First-principles data

[DFT (r2SCAN)] trigonal Pd₂TlIn₂ in #164: density = 10.37 g/cm³, energy above competing phases = 70 meV/atom, cohesive energy = 3.40 eV/atom, states at Fermi level = 0.37 per eV per atom
[r²SCAN+rVV10] triclinic (NH₄)₂C₄O₆N₈·2H₂O in #2: computed least direct gap = 1.97 eV
[DFT (r2SCAN)] Mn3Si in I4mm: largest atomic moment = 3.16 μB, magnetisation = 0.00 T, size of the spin polarisation at Fermi level = 0.00 % [measured: Mn3Si (DO3, Fm-3m): ordered moment = 1.72 μB (for Mn, B site)]
[the study of a defect in HSE06 (with r²SCAN+rVV10's lattice and size correction)] rhombohedral tin sesquioxide in #148, substitutional vanadium impurity at the Sn site: defect's acceptor level by HSE06, above the valence-band top = 0.96 eV, defect's deepest level by HSE06, from the nearer band edge = 0.96 eV
[r²SCAN+rVV10] YAsTe3 in P21/m: volume = 32 Å³ per atom
[DFT (r2SCAN)] orthorhombic La₃Sn₄ in #63: shear modulus = 33 GPa, Young's modulus = 83 GPa
[hybrid DFT (HSE06)] Sr3CaS4 in Cmmm: volume = 26 Å³ per atom
[r²SCAN+rVV10] hexagonal KCuSe in #194: shear modulus = 27 GPa, Young's modulus = 67 GPa
[DFT (r2SCAN)] cubic Y₄IrCu₃ in #229, neutral vacancy on the Y sublattice (V_{Y}): change of the net moment by a vacancy = 0.00 μB
[DFT (r2SCAN)] monoclinic Cu₂CdSnTe₃S in #8: volume = 28 Å³ per atom
[evGW0 from r²SCAN] tetragonal ordered Ga₀.₅Al₀.₅Sb in #115: least direct gap by evGW0 = 1.50 eV
[r²SCANh] cubic ordered Mg₀.₉₃₇₅Zn₀.₀₆₂₅S in #229: net magnetic moment = 0.0 μB per atom